According to ωB97X-D3(BJ), gaseous SnCl2(NH2)2⁻ (doublet, anion of: diamidodichlorotin) has a zero-point energy of 1.434 eV. According to ωB97X-D3(BJ), gaseous CH3CHF⁻ (singlet, anion of: 1-fluoroethyl radical) has a zero-point energy of 1.413 eV, a lowest harmonic wavenumber of 274 cm-1 and a highest harmonic wavenumber of 3045 cm-1. At the ωB97X-D3(BJ) level, gaseous LaCl3(C2H4)⁺ (doublet, cation of: trichloro(ethylene)lanthanum) shows a zero-point energy of 1.514 eV. According to ωB97X-D3(BJ), gaseous Mo(C6H6)(CO)3 (name: (benzene)tricarbonylmolybdenum) has a zero-point energy of 3.517 eV. At the ωB97X-D3(BJ) level, gaseous In(PH3)⁺ (singlet, cation of: (phosphine)indium) shows a zero-point energy of 0.707 eV, a lowest harmonic wavenumber of 158 cm-1 and a highest harmonic wavenumber of 2526 cm-1. According to ωB97X-D3(BJ), gaseous AlCl(NMe2)⁺ (singlet, cation of: chloro(dimethylamido)aluminium) has a zero-point energy of 2.313 eV. At the ωB97X-D3(BJ) level, gaseous CoH(CO)⁺ (quartet, cation of: carbonylhydridocobalt) (remark: a ground state's spin is unsure) shows a zero-point energy of 0.338 eV. At the ωB97X-D3(BJ) level, gaseous SbH2(OEt) (name: ethoxodihydridoantimony) shows a zero-point energy of 2.300 eV. According to ωB97X-D3(BJ), gaseous PtI4⁻ (doublet, anion of: platinum tetraiodide) has a zero-point energy of 0.069 eV, a lowest harmonic wavenumber of 27 cm-1 and a highest harmonic wavenumber of 227 cm-1. At the ωB97X-D3(BJ) level, gaseous Ir(acac)(CO)⁺ (doublet, cation of: (acetylacetonato)(carbonyl)iridium) shows a zero-point energy of 3.346 eV. At the ωB97X-D3(BJ) level, gaseous SnS⁻ (doublet, anion of: tin monosulfide) shows a zero-point energy of 0.028 eV and a harmonic wavenumber of 445 cm-1. At the ωB97X-D3(BJ) level, gaseous Si(OH)3(OEt) (name: ethoxytrihydroxysilane) shows a zero-point energy of 3.142 eV. According to ωB97X-D3(BJ), gaseous MoCl2(NH2)⁻ (quintet, anion of: amidodichloromolybdenum) has a zero-point energy of 0.713 eV, a lowest harmonic wavenumber of 59 cm-1 and a highest harmonic wavenumber of 3622 cm-1. According to ωB97X-D3(BJ), gaseous HBr⁻ (doublet, in loosely held pieces, anion of: hydrogen bromide) (remark: the ion is at best metastable) has a zero-point energy of 0.033 eV and a harmonic wavenumber of 530 cm-1. According to ωB97X-D3(BJ), gaseous ZnMe(OAc)⁺ (doublet, cation of: (acetato)(methyl)zinc) has a zero-point energy of 2.298 eV. According to ωB97X-D3(BJ), gaseous ZnCl(StBu)⁻ (doublet, anion of: (tert-butanethiolato)chlorozinc) has a zero-point energy of 3.396 eV.